Simulation summary

ωB97X-D3(BJ) predicts that gaseous IrOBr3⁺ (doublet, cation of: tribromooxoiridium) has a widest angle at iridium between Ir–Br and Ir–O bonds of 119 °.